BaW4N5 (space group P4/mmm) | r²SCAN+rVV10 | formation energy per atom: -0.64 eV/atom
PbBe3O4 (space group P-62c) | r²SCAN | calculated band-gap energy: 3.70 eV
AlSiCN (space group P3m1), Be replacing Al | the study of a defect (r²SCAN+rVV10, against HSE06's band edges) | energy of formation of the defect with the Fermi energy at the gap centre, in the growth limit that favours it: 0.06 eV
YPa3Pt4 (space group P-1) | r²SCAN | shear modulus: 38 GPa | Young's modulus E: 104 GPa
Ac3SbP2 (space group Immm) | r²SCAN+rVV10 | formation energy per atom: -1.62 eV/atom
HfSb2 (space group C2/m) | r²SCAN | magnetic moment: 0.00 μ_B/atom
Fe3CoAl4 (space group P4/mmm) | r²SCAN | maximum magnetic moment on an individual atom: 2.19 μB | magnetisation μ0M: 0.12 T | Fermi-level spin polarization magnitude: 8 %
LiSr4SbS3 (space group P63/mmc) | r²SCAN+rVV10 | magnetic moment: 0.00 μ_B/atom
Cu3VTe4 (space group P3m1) | r²SCAN+rVV10 | incompressibility: 65 GPa
CsGaSe2-mC16 (space group C2/c), (130) surface | r²SCAN+rVV10 | surface energy: 0.25 J/m^2
Mg4Sc5In3S16 (space group P2) | r²SCAN+rVV10 | magnetic moment: 0.00 μ_B/atom
Ta9W18C18N9H (space group Amm2), spin-restricted | r²SCAN | formation energy per atom: -0.52 eV/atom
CuMg2ScTe4 (space group I-4) | r²SCAN+rVV10 | magnetic moment: 0.00 μ_B/atom
AcO (space group P-3m1) | r²SCAN+rVV10 | ρ_calc: 8.73 g cm⁻³ | cohesive energy per atom: 6.33 eV/atom | electronic DOS g(EF): 0.272 per eV per atom
Hg2GeSiP4 (space group I-4) | HSE | formation energy per atom: -0.08 eV/atom
Sn13O24(SO4)2 (space group Cmmm) | HSE | calculated band-gap energy: 2.91 eV